Computed values

1. pyrite-type ruthenium ditelluride, conduction electrons: HSE06 + SOC maximum PF/τ at 300 K 2.2 ×10¹⁰ W/(m K² s), maximum PF/τ at 600 K 5.9 ×10¹⁰ W/(m K² s), maximum PF/τ at 900 K 10 ×10¹⁰ W/(m K² s)